DFT results

Crystal & Case & Method & Remark & Initial-state O 1s binding-energy shift (relative to its element's mean in the defect-free film) [eV] & Initial-state O 1s binding-energy shift (relative to the same atom without the defect) [eV] \\
\hline
non-crystalline InGaZnO₄ formed by cooling at 3 kelvin per picosecond & O atom (bonded to 3 In and 1 Zn; 3.05 Å from the defect) at an O vacancy (charge 0; the missing O was bonded to 1 In, 1 Ga and 2 Zn; nearest metals Ga at 1.5 Å, Zn at 1.5 Å, In at 2.2 Å, Zn at 2.5 Å and Zn at 3.6 Å) & DFT (r2SCAN) & not checked against measurements; a learned potential made the glass; with the core hole its sign may differ & 0.16 & -0.12 \\